{"formula": "the aqueous oxidation of the Si-H bond of Si(GeH3)F2-H (a cluster model of SiGe) by HO2⁻", "case": "3 further explicit waters, etchant at 1 mol/L, multistep oxidation", "xc": "ωB97M-V/SMD//B3LYP-D4", "remark": "this method missed its lab check; the change with temperature is unreliable; probably too high, as this functional overestimates saddles with a long O-O bond", "ΔG‡ at 80 °C (maximum rise in G from the reactants or any prior on- or off-path minimum) [kJ mol⁻¹]": 79.7, "log10 of the Eyring rate constant per bond (s⁻¹) at 80 °C and 1 M etchant": 1.1}
{"formula": "aqueous-phase scission of the indium–nitrogen bond in In(OH)2(H2O)-NH2 (a molecular model for InN) by HBr", "case": "3 extra explicit H2O, [preassociated etchant] = 1 M, via initial coordination of the entering group to the metal", "xc": "ωB97M-V/SMD//B3LYP-D4", "remark": "this method missed its lab check; the change with temperature is unreliable; the metal has fewer neighbors than in many solids, so may react far more easily than its film; the metal may hold too few waters; ωB97M-V's barriers on metals are below measured ones", "maximum Gibbs energy rise from the reactants or any minimum to a later transition state at 80 °C [kJ mol⁻¹]": 47.4, "log10(k_Eyring/s⁻¹) per bond at 80 °C with 1 mol/L pre-associated etchant": 5.9}
{"formula": "breaking of the Si–N bond by two molecules of aqueous HF in a Si(NH2)F2-N(SiH3)2 cluster representing silicon nitride", "case": "3 additional explicit water molecules, 1 M preassociated etchant, associative pathway", "xc": "ωB97M-V/SMD//B3LYP-D4", "remark": "this method missed its lab check; the change with temperature is unreliable; rough, as its top isn't a saddle; ωB97M-V's Si-N barriers are far below those from measured etch rates", "maximum Gibbs energy rise from the reactants or any minimum to a later transition state at 80 °C [kJ mol⁻¹]": 49.6, "log10(k_Eyring/s⁻¹) per bond at 80 °C with 1 mol/L pre-associated etchant": 5.5}
{"formula": "HCl-mediated Sn–O bond scission in aqueous Sn(CH3)2(OH)-OSn(OH)2CH3 (a molecular model of a tin-oxo photoresist)", "case": "3 extra explicit H2O, [preassociated etchant] = 1 M, via initial coordination of the entering group to the metal", "xc": "ωB97M-V/SMD//B3LYP-D4", "remark": "this method missed its lab check; the change with temperature is unreliable; the vibrations don't confirm a saddle; a lower path may exist; the metal has fewer neighbors than in many solids, so may react far more easily than its film; the metal may hold too few waters; ωB97M-V's barriers on metals are below measured ones; forms with a further bridge, which can be much lower, were left out", "maximum Gibbs energy rise from the reactants or any minimum to a later transition state at 80 °C [kJ mol⁻¹]": 23.6, "log10(k_Eyring/s⁻¹) per bond at 80 °C with 1 mol/L pre-associated etchant": 9.4}
{"formula": "aqueous-phase scission of the hafnium–oxygen bond in HfF3-OHf(OH)3 (a molecular model for HfO2) by HCl", "case": "3 extra explicit H2O, [preassociated etchant] = 1 M, via initial coordination of the entering group to the metal", "xc": "ωB97M-V/SMD//B3LYP-D4", "remark": "this method missed its lab check; the change with temperature is unreliable; the metal has fewer neighbors than in many solids, so may react far more easily than its film; the metal may hold too few waters; ωB97M-V's barriers on metals are below measured ones; forms with a further bridge, which can be much lower, were left out", "maximum Gibbs energy rise from the reactants or any minimum to a later transition state at 80 °C [kJ mol⁻¹]": 66.1, "log10(k_Eyring/s⁻¹) per bond at 80 °C with 1 mol/L pre-associated etchant": 3.1}
{"formula": "oxidation of the Si-Si bond in the silicon cluster model Si(SiH3)F2-SiH3 by H2O2 in aqueous solution", "case": "2 more waters included explicitly, 1 mol dm⁻³ etchant, oxidation proceeds stepwise", "xc": "ωB97M-V/SMD//B3LYP-D4", "remark": "this method missed its lab check; the change with temperature is unreliable", "maximum Gibbs energy rise from the reactants or any minimum to a later transition state at 80 °C [kJ mol⁻¹]": 80.2, "log10 of the Eyring rate constant per bond (s⁻¹) at 80 °C and 1 M etchant": 1.0}
{"formula": "aqueous cleavage of the Si-C bond of Si(OH)F2-CH2SiH3 (a cluster model of SiC or SiCO) by F⁻ with NH4⁺", "case": "3 additional explicit water molecules, 1 M preassociated etchant, associative pathway", "xc": "ωB97M-V/SMD//B3LYP-D4", "remark": "this method missed its lab check; the change with temperature is unreliable; B3LYP-D4 and ωB97M-V disagree, so the saddle may be misplaced", "maximum Gibbs energy rise from the reactants or any minimum to a later transition state at 80 °C [kJ mol⁻¹]": 147.2, "log10(k_Eyring/s⁻¹) per bond at 80 °C with 1 mol/L pre-associated etchant": -8.9}
{"formula": "the aqueous oxidation of the Ge-Si bond of GeH2(SiH3)-SiH3 (a cluster model of SiGe) by Br2", "case": "3 further explicit waters, etchant at 1 mol/L, one-step oxidation", "xc": "ωB97M-V/SMD//B3LYP-D4", "remark": "this method missed its lab check; the change with temperature is unreliable; ωB97M-V's barriers for Ge and SiGe are far above those from measured etch rates", "maximum Gibbs energy rise from the reactants or any minimum to a later transition state at 80 °C [kJ mol⁻¹]": 119.3, "log10 of the Eyring rate constant per bond (s⁻¹) at 80 °C and 1 M etchant": -4.8}
{"formula": "the aqueous oxidation of the Si-Si bond of Si(SiH3)(OH)2-SiH3 (a cluster model of silicon) by Cl2", "case": "3 further explicit waters, etchant at 1 mol/L, one-step oxidation", "xc": "ωB97M-V/SMD//B3LYP-D4", "remark": "this method missed its lab check; the change with temperature is unreliable", "maximum Gibbs energy rise from the reactants or any minimum to a later transition state at 80 °C [kJ mol⁻¹]": 79.6, "log10 of the Eyring rate constant per bond (s⁻¹) at 80 °C and 1 M etchant": 1.1}
{"formula": "cleavage of the Si–O bond in Si(CH3)(OH)2-OSiH3, a molecular model of low-k organosilicate glass, by aqueous HF", "case": "2 added explicit waters, c(etchant) = 1 mol/L, along the associative path", "xc": "ωB97M-V/SMD//B3LYP-D4", "remark": "this method missed its lab check; the change with temperature is unreliable", "maximum Gibbs energy rise from the reactants or any minimum to a later transition state at 80 °C [kJ mol⁻¹]": 80.7, "log10 of the Eyring rate constant per bond (s⁻¹) at 80 °C and 1 M etchant": 0.9}
{"formula": "the aqueous cleavage of the Ti-O bond of TiF3-OSi(OH)3 (a cluster model of a silicate of Ti) by H3PO4", "case": "3 further explicit waters, etchant at 1 mol/L, a path on which the metal first binds the new group", "xc": "ωB97M-V/SMD//B3LYP-D4", "remark": "this method missed its lab check; the change with temperature is unreliable; the metal has fewer neighbors than in many solids, so may react far more easily than its film; the metal may hold too few waters; ωB97M-V's barriers on metals are below measured ones; forms with a further bridge, which can be much lower, were left out", "maximum Gibbs energy rise from the reactants or any minimum to a later transition state at 80 °C [kJ mol⁻¹]": 54.5, "log10 of the Eyring rate constant per bond (s⁻¹) at 80 °C and 1 M etchant": 4.8, "maximum Gibbs energy rise from the reactants or any minimum to a later transition state at 160 °C [kJ mol⁻¹]": 55.9, "log10 of the Eyring rate constant per bond (s⁻¹) at 160 °C and 1 M etchant": 6.2}
{"formula": "the aqueous cleavage of the Si-O bond of Si(OH)2F-OSi(OH)3 (a cluster model of SiO2) by F⁻", "case": "2 further explicit waters, etchant at 1 mol/L, associative path", "xc": "ωB97M-V/SMD//B3LYP-D4", "remark": "this method missed its lab check; the change with temperature is unreliable", "maximum Gibbs energy rise from the reactants or any minimum to a later transition state at 80 °C [kJ mol⁻¹]": 62.5, "log10 of the Eyring rate constant per bond (s⁻¹) at 80 °C and 1 M etchant": 3.6}